Simulation summary

Task: estimate the HISS result for the (010) surface of Lu2Si2O7 (space group P21/c) (5.3 Å film).
Answer: valence band maximum below the vacuum level 8.15 eV

Q: What does DFT (PBEsol) give for a neutral chlorine-on-copper antisite defect (ClCu) in bandylite (H₄CuBO₄Cl) (44-atom cell, from the pure elements)?
A: The E_form is 4.36 eV.